{"compound": "monoclinic RbAsSe2", "space_group": "C2/c, #15", "method": "r²SCAN+rVV10 shifted to the HSE06 gap", "refractive index at 589 nm at 31° to the c axis": 2.53, "n (λ = 589 nm, E at 43° to a)": 2.62, "RI at 589 nm (along b)": 2.71}
{"compound": "orthorhombic Cu3VTe2Se2", "space_group": "Cmm2, #35", "method": "r²SCAN shifted to the HSE06 gap", "refractive index along the a axis at 589 nm": 4.37, "RI at 589 nm (along b)": 4.52, "refractive index at 589 nm for light polarized along c": 4.61}
{"compound": "Cs3La(N3)6", "space_group": "P-1", "method": "r²SCAN shifted to the HSE06 gap", "refractive index at 589 nm at 48° to the c axis": 1.66, "n (λ = 589 nm, E at 30° to a)": 1.87, "refractive index at 589 nm at 42° to the c axis": 2.06}
{"compound": "monoclinic C5H8O5Zn", "space_group": "P21/c, #14", "method": "r²SCAN+rVV10 shifted to the HSE06 gap", "n (λ = 589 nm, E at 27° to a)": 1.55, "RI at 589 nm (along b)": 1.65, "refractive index at 589 nm at 15° to the c axis": 1.66}
{"compound": "triclinic Cs4Pd(PO4)2", "space_group": "P-1, #2", "method": "r²SCAN shifted to the HSE06 gap", "n (λ = 589 nm, E at 49° to a)": 1.62, "refractive index at 589 nm at 38° to the c axis": 1.63, "RI at 589 nm (vibration direction 51° from b)": 1.76}
{"compound": "orthorhombic Tl2AgBrCl3", "space_group": "Amm2, #38", "method": "r²SCAN+rVV10 shifted to the HSE06 gap", "refractive index along the a axis at 589 nm": 1.99, "RI at 589 nm (along b)": 2.21, "refractive index at 589 nm for light polarized along c": 2.23}
{"compound": "monoclinic Ca2Fe7O11", "space_group": "C2/m, #12", "method": "r²SCAN+U shifted to the HSE06 gap", "refractive index at 589 nm at 10° to the c axis": 2.38, "refractive index nearly perpendicular to (100) at a wavelength of 589 nm": 2.46, "RI at 589 nm (along b)": 2.55}
{"compound": "triclinic C30H22N8O2", "space_group": "P-1, #2", "method": "r²SCAN+rVV10 shifted to the HSE06 gap", "RI at 589 nm (vibration direction 58° from b)": 1.65, "n (λ = 589 nm, E at 31° to a)": 2.04, "refractive index at 589 nm at 35° to the c axis": 2.80}
{"compound": "trigonal NaCuMnTe2", "space_group": "P3m1, #156", "method": "r²SCAN+rVV10 shifted to the HSE06 gap", "ordinary index no at 589 nm (E ⊥ c)": 3.14, "refractive index at 589 nm for light polarized along c": 2.95}
{"compound": "monoclinic MnNpBr5", "space_group": "C2/c, #15", "method": "r²SCAN+U+rVV10 shifted to the HSE06 gap", "n (λ = 589 nm, E at 9° to a)": 1.80, "RI at 589 nm (along b)": 1.82, "refractive index at 589 nm for light polarized nearly perpendicular to the ab plane": 1.87}
{"compound": "monoclinic Pd(NO3)2", "space_group": "P21/c, #14", "method": "r²SCAN+rVV10 shifted to the HSE06 gap", "RI at 589 nm (along b)": 1.92, "refractive index at 589 nm normal to the bc plane": 1.98, "refractive index at 589 nm for light polarized along c": 2.07}
{"compound": "triclinic Sr3V2O6", "space_group": "P-1, #2", "method": "r²SCAN+U shifted to the HSE06 gap", "RI at 589 nm (vibration direction 37° from b)": 2.00, "n (λ = 589 nm, E at 37° to a)": 2.01, "n (λ = 589 nm, E at 54° to a)": 2.36}
{"compound": "C6H4BaN2O5", "space_group": "P-1", "method": "r²SCAN+rVV10 shifted to the HSE06 gap", "RI at 589 nm (vibration direction 40° from b)": 1.63, "refractive index at 589 nm at 20° to the c axis": 1.83, "n (λ = 589 nm, E at 23° to a)": 1.92}
{"compound": "K2BiNpS4", "space_group": "P2/m", "method": "r²SCAN+rVV10 shifted to the HSE06 gap", "index of refraction at 589 nm for light polarized perpendicular to the ab-plane": 2.49, "refractive index along the a axis at 589 nm": 2.71, "RI at 589 nm (along b)": 2.95}
{"compound": "orthorhombic Sr3ScAs3", "space_group": "Pnma, #62", "method": "r²SCAN+rVV10 shifted to the HSE06 gap", "refractive index along the a axis at 589 nm": 3.59, "RI at 589 nm (along b)": 3.39, "refractive index at 589 nm for light polarized along c": 3.62}
{"compound": "hexagonal Rb3Mo2Br9", "space_group": "P63/mmc, #194", "method": "r²SCAN+U+rVV10 shifted to the HSE06 gap", "ordinary index no at 589 nm (E ⊥ c)": 2.00, "refractive index at 589 nm for light polarized along c": 2.02}